Computed values

According to r²SCAN+rVV10, IrIn6Sb2 (P-62m) has a band center ε_5s − EF of occupied Sb states of -9.18 eV, a number of electrons in occupied 5p states per Sb atom of 3.3 and a band center ε_5p − EF of occupied Sb states of -3.17 eV.
According to r²SCAN+rVV10 shifted to the HSE06 gap, TaOI2 (C2/m) has a computed absorption onset energy minus bandgap of 0.51 eV, an absorption threshold for vertical transitions at α = 10 μm⁻¹ of 3.09 eV, a direct optical absorption coefficient α at λ = 589 nm of 0.017 per μm and a theoretical maximum power conversion efficiency of a 0.5 μm thick solar cell from direct absorption of 13.7 %.
At the DFT-r2SCAN level, Ca2Zn3Ga4Ge (P-4m2) shows a mean ε2 over 800–2500 nm (interband only, no Drude term) of 26.
At the DFT-HSE06 level, PaWO4 (I-4m2) shows a computed energy gap of 1.70 eV.